Formula & Space group & Case & Functional & Result \\
\hline
In2 Sn7 & P-31m & - & r²SCAN & lattice constant a 5.790 Å; lattice constant c 8.450 Å; density 7.178 g/cm³; mean distance to the nearest neighbour 3.333 Å; shortest distance from In to its first shell of neighbours 3.343 Å; longest distance from In to its first shell of neighbours 3.447 Å \\
AlTaO4 & P21/c & - & M06-SX & calculated band gap 5.81 eV \\
InGaAsSb & P4/mmm & at 1 GPa & r²SCAN & change in volume -1.449 % \\
Pb4Zn2S3Se3 & C2/m & - & SevenNet-l3i5 (machine-learned potential) & energy of formation -0.49 eV/atom \\
S1 Sn3 & Pmm2 & +2% (001) biaxial strain & PBEsol & calculated band gap 0.00 eV \\
As2 Ga1 In1 & P-4m2 & same cell size and shape as InGaSb2 & r²SCAN & elastic constant C44 26.79 GPa; Poisson's ratio (Hill average) 0.005; longitudinal speed of sound in a polycrystal 3.378 km/s; transverse speed of sound in a polycrystal 2.383 km/s; elastic Debye temperature 242.4 K \\
Co1 Cu1 Nb2 & I4/mmm & ε_[110] = +3%, uniaxial & r²SCAN & mean transverse strain -0.924 % \\
Mg1 S1 Se1 Zn1 & R3m & -2% (10-10) biaxial strain & PBEsol & lowest optical phonon at the zone centre (negative if imaginary) 60.69 cm⁻¹ \\